First-principles data

HfTcFeSb in F-43m by r2SCAN → shortest Hf–Fe distance 2.73 Å, shortest Hf–Tc distance 2.73 Å, shortest Tc–Sb distance 2.73 Å
Ir2PdZn6 in P-31m by r2SCAN → Zn–Zn nearest-neighbor distance 2.39 Å, shortest Ir–Zn distance 2.68 Å, shortest Pd–Zn distance 2.69 Å
Ta4Nb3Ni6 in R-3m by r2SCAN → Ni–Ni nearest-neighbor distance 2.40 Å, shortest Nb–Ni distance 2.57 Å, shortest Ta–Ni distance 2.65 Å
Ni2TaAl in Fm-3m by r2SCAN → shortest Ni–Al distance 2.57 Å, shortest Ni–Ta distance 2.57 Å
La8Sb3AsTe4 in R-3m by r2SCAN+rVV10 → shortest La–As distance 3.10 Å, shortest La–Sb distance 3.19 Å, shortest La–Te distance 3.26 Å
geigerite (Mn5(HAsO4)2(AsO4)2·10H2O) by r2SCAN+U → shortest H–O distance 0.97 Å, shortest As–O distance 1.67 Å, shortest Mn–O distance 2.12 Å
Sc2Zr4Sn3N3 in C2/c by r2SCAN → shortest Sc–N distance 2.25 Å, shortest Zr–N distance 2.26 Å, shortest Sc–Sn distance 3.06 Å
Mo2Rh5Pt2 in C2/m by r2SCAN → shortest Mo–Rh distance 2.62 Å, shortest Mo–Pt distance 2.65 Å, Rh–Rh nearest-neighbor distance 2.67 Å